First-principles data

Within hybrid DFT (HSE06), a substitutional zinc impurity at the indium site (Zn_In) in cubic In2O3 (charge +1, spin 1, on the In site with 6 O at a mean 2.19 Å, about C2 symmetry, nucleus: In with 6 O at 2.15 to 2.26 Å, 2.26 Å from the atom with the most spin, mean of 2 alike) (remark: a lower, rearranged state exists; the isotropic part lacks core polarization) is found to have a smallest-magnitude principal component of the indium-115 hyperfine interaction of -32.5 MHz, an A(¹¹⁵In) principal value (second largest in magnitude) of -33.3 MHz and a largest-magnitude principal component of the indium-115 hyperfine interaction of -36.0 MHz.